Computed values

compound, symmetry, system, method, remark, result
a-In–Ga–Zn–O with cation ratio In:Ga:Zn = 1:1:4, -, "O atom (bonded to 1 Ga and 2 Zn; 2.73 Å from the defect) at an O vacancy holding two H (charge +2; as one H on metal and a hydroxyl; the missing O was bonded to 4 Zn; nearest metals Zn at 2.0 Å, Zn at 2.3 Å, Zn at 2.3 Å, Zn at 2.3 Å and Zn at 3.5 Å)", HSE06 on r2SCAN geometries, such values missed their lab check; a learned potential made the glass, ¹⁷O QCC (C_Q) 4.91 MHz
gas-phase dissociation TiMe⁻ → Ti⁻ + CH3, -, -, ωB97M-V//ωB97X-D3(BJ), not checked against measurements, reaction energy for dissociation at 0 K 2.80 eV
"V_O in an o-phase Hf0.5Zr0.5O2 MIM capacitor (TiN(111) electrodes, 5.6 added O per nm²)", -, "4.0 Å from the electrode's outer plane at interface 2, in the orthorhombic Hf0.5Zr0.5O2, at a site bonded to 2 Hf + 2 Zr, 6.3×10¹³ per cm²", HSE06, one site in one model; includes a false magnetism of the electrode; only its sign was checked against measurements, "ΔΦB,n (> 0 when the effective work function increases) 0.03 eV"
substitutional point defect Ag_B in an unsupported h-BN monolayer, -, -, rev-vdW-DF2, -, stable charge state at midgap Fermi level 0.00 e
Si3N4 film on the Si(001) substrate, -, Si atom (bonded to 1 H at 1.51 Å and 3 Si at 2.33 to 2.37 Å; 1.3 Å into the Si from the interface) in a stack, r2SCAN ΔSCF on HSE06 geometries, atoms' shifts narrowly missed their lab check; one small model of the interface; the frozen core made Si's shifts 12% too large in test molecules, ΔEB(Si 2p) referenced to the average line position inside the silicon 0.12 eV
CHCHCHC(ads) → CHCHC(ads) + CH(ads) on Mo3Si(110) with Si termination, -, -, RPBE//rev-vdW-DF2, not checked against measurements, ΔE_rxn (species adsorbed separately) 0.12 eV
Al-terminated θ-CuAl2(110) / 11 atomic planes of Ta-terminated rock-salt TaN(111) / Al-terminated θ-CuAl2(110) junction, -, "listed from the bottom up, matched at 3:7:3 surface cells, strained by up to 2.1%, each crystal's close-packed rows turned from the last one's by 17° then 17°", r2SCAN, this method missed its lab check; an idealized interface; a lower structure may exist, work of adhesion at the upper TaN/CuAl2 interface 3.63 J/m^2
InGaZnO4 with an amorphous structure, -, "O atom (bonded to 3 In and 1 Zn; 2.73 Å from the defect) at an O vacancy holding two H (charge +2; as one H on metal and a hydroxyl; the missing O was bonded to 3 In; nearest metals In at 2.0 Å, In at 2.1 Å, In at 2.3 Å, Zn at 3.1 Å and In at 3.2 Å)", HSE06 on r2SCAN geometries, such values missed their lab check; a learned potential made the glass, ¹⁷O QCC (C_Q) -2.33 MHz
bare Ru(0001), -, "Cl atom (in Cl3Si; bonded to Si) of reacted SiCl4 (split into Cl3Si (on Ru) and Cl (on Ru)), coverage 0.99 per nm²", r2SCAN ΔSCF on r2SCAN+rVV10 geometries, not checked against measurements; other products may be lower, "chemical shift of the chlorine 2p3/2 binding energy relative to chlorine bonded to silicon in SiCl4 vapour, corrected by adding the work function of the adsorbate-free surface -2.58 eV; initial-state component of the Cl 2p3/2 binding energy shift with respect to Cl bound to Si in gaseous SiCl4, vacuum-referenced by adding the adsorbate-free surface's work function -0.31 eV; final-state effect on the Cl 2p3/2 core-electron binding energy shift from Cl bonded to Si in gaseous SiCl4, with energy scales aligned by adding the adsorbate-free surface's work function -2.27 eV"
"Ge(100)-(2×1) with OH-Ge-Ge-H dimers, all oriented the same way along the row", -, "reaction O-H* + HfCl4 → O-HfCl3* + HCl (first ligand exchange), 1.28 nm² cell", r2SCAN+rVV10, -, "ZPE shift of the forward reaction barrier, from the adsorbed state -0.12 eV; ZPE correction to the apparent activation barrier, measured from the separated reactants -0.07 eV; ΔZPE_ads before reaction 0.05 eV; ΔE_ZPE of the overall reaction, from separated reactants to separated products -0.08 eV"
electron-impact ion-pair formation from gas-phase Zr(SH)4 yielding Zr(SH)3⁺ and SH⁻, -, -, CCSD(T)//ωB97X-D3(BJ), not checked against measurements, reaction threshold energy from thermochemistry at 0 K 8.59 eV
4H-SiC, P63mc, "F on C's site, on the quasi-cubic site of C, net spin 0 μB at charge +3 and 1 μB at charge +2, in a metastable form at charge +3", HSE06, one charge is never the lowest (negative U); such values missed their lab check, "Franck–Condon energy EFC in final charge state +3, from the ground-state geometry of initial charge state +2 0.67 eV; Huang-Rhys parameter for charge state +3, from the relaxed geometry of charge state +2 20; effective vibrational energy ħΩ of the charge +3 state along the +3/+2 configuration coordinate 30 meV; Franck–Condon energy EFC in final charge state +2, from the ground-state geometry of initial charge state +3 0.35 eV; Huang-Rhys parameter for charge state +2, from the relaxed geometry of charge state +3 9.8; effective vibrational energy ħΩ of the charge +2 state along the +3/+2 configuration coordinate 28 meV"
LiAl, No. 227, Cl_Li, PBEsol + defect scattering theory, not checked against measurements; may not be converged with the cell's size, residual resistivity per atomic percent in the dilute limit 9.30 μΩ cm per at.%
Ti(NH3)Cp adsorbed on N/Ti-terminated TiN(100), -, -, rev-vdW-DF2, this method missed its lab check, "formation energy ΔEf with respect to solid titanium and gaseous CH4, NH3 and H2 4.13 eV"
reaction MoO(acac)2* → MoO(acac)* + acac* on Mo(110), -, acac: acetylacetonate, harmonic transition-state theory on optB88-vdW//rev-vdW-DF2, "the same calculation in rev-vdW-DF2 missed its lab check on barriers; the barrier may be far too high, as the path may not begin at the reactant's lowest pose", "200 °C forward rate constant, log10(k/s⁻¹) 9.2; 300 °C forward rate constant, log10(k/s⁻¹) 10.0; 400 °C forward rate constant, log10(k/s⁻¹) 10.6; common logarithm of the rate constant of the back reaction in s⁻¹ per site, at 300 °C and unit coverages 1.7"
isolated system of one neutral vanadium atom and one neutral tungsten atom, -, "lowest electronic state found, the interaction energy over the bare nuclei's repulsion", scalar-relativistic r2SCAN, "not checked against measurements; r2SCAN's free V atom has a configuration that isn't the lowest in CCSD(T); lacks spin-orbit coupling, which matters here", φ(r = 1.6 Å) 2.91e-05; φ(r = 1.8 Å) -0.000163; φ(r = 2 Å) -0.000212